HSE06+D3(BJ) gives a two-dimensional (2D) nanosheet of vanadium tin platinum sulfide VSnPtS6 (Cm) (2-layer) a net magnetic moment μ of 0.11 μB/atom.

r²SCAN gives a (001)-oriented surface of chromium germanide CrGe2 (Pnma) (12.3 Å thick layer) (remark: doubtful: this method may have relaxed the cell to another structure than the given one) a DOS within ~0.2 eV of EF of 0.379 states/eV per atom and a spin polarization near the Fermi level of 18.47 %.

r2SCAN+rVV10 predicts that Au substituting for Ge (site 2 of 3) in wollastonite-type CaGeO3 (1 of 6 replaced) (remark: doubtful: it includes the strain energy of another functional's geometry) has a substitution energy of 7.45 eV.

GGA-PBEsol predicts that intermetallic ScNi2Cu4 (I4/mmm) has a DOS within ~0.2 eV of EF of 0.566 states/eV per atom, a Hill shear modulus of 54.77 GPa, an E_Hill of 147.4 GPa, a C11 of 213.5 GPa, a C12 of 160.6 GPa and a C13 of 99.27 GPa.

vdW-DF2 predicts that intermetallic Ba2SrZn (P4mm) has a DOS within ~0.2 eV of EF of 1.266 states/eV per atom and a mean magnitude of the group velocity on the Fermi surface of 2.970 10⁵ m/s.

r²SCAN gives a (11-20)-oriented surface of titanium tin oxide Ti2SnO6 (P-31m) (10.0 Å thick layer) a calculated minimum direct band gap of 2.816 eV.

MACE-MPA-0 (machine-learned potential) predicts that a (001)-oriented surface of Bi2 O2 Se1 (C2/c) (5.7 Å thick layer) has an E_surf of 0.37 J/m^2.

r²SCAN predicts that the strontium iridium platinum germanide Sr2IrPt3Ge4 (C222) has a DOS within ~0.4 eV of EF of 0.425 states/eV per atom.

r²SCAN gives Cl substituting for F (site 3 of 3) in strontium chromium fluoride SrCrF5 (C2/c) (1 of 20 replaced) a M_tot per cell of 12 μ_B and a largest on-site spin moment of 2.524 μ_B.

GGA-PBEsol gives S substituting for Se in Se2 Te3 Y6 (C2/m) (1 of 6 replaced) a substitution energy of -0.52 eV.

SOGGA gives the cadmium tin bromide Cd2SnBr6 (C2/m) an electron effective mass m* of 0.56 m_0.

rev-vdW-DF2 gives intermetallic Ca2ZnSn (P4/mmm) a DOS within ~0.4 eV of EF of 0.442 states/eV per atom.

r²SCAN gives Ni substituting for Zr in zirconium silicide Zr2Si (I4/mcm) (1 of 16 replaced) a DOS within ~0.4 eV of EF of 0.627 states/eV per atom.

rVV10 gives GaS2 (P-1) (remark: doubtful: it relaxed to a cell whose proportions differ from the given one's by over 8%) a volume per atom of 22.8 A^3/atom.

r²SCAN gives Nb substituting for Mo in double perovskite Ba2CoMoO6 (1 of 4 replaced) a lattice parameter a of 8.067 angstrom, a mean distance between the dopant and its 6 nearest neighbours of 2.009 angstrom and a ΔV/V (per-atom volumes) of 0.387 %.

r²SCAN predicts that a (10-10)-oriented surface of intermetallic MnFe (P-3m1) (4.2 Å thick layer) has a net magnetic moment μ of 2.72 μB/atom.